Simulation summary

stack of two identically oriented BN monolayers gliding from the Ab Bc to the Ab Ca arrangement, biaxially strained by +1%, stacking written from the bottom layer up, anion sites capitalized | rev-vdW-DF2 (remark: not checked against measurements) | maximum lateral force per unit area during interlayer sliding: 267 MPa
parallel-stacked heterobilayer of SnS2 on GaS sliding from the AbbA BcA to the AbbA CaB configuration, site letters run upward, cations lowercase and anions uppercase, layers constrained to equal in-plane lattice constants | rev-vdW-DF2 (remark: not checked against measurements) | peak interlayer shear stress (out of AbbA BcA stacking): 309 MPa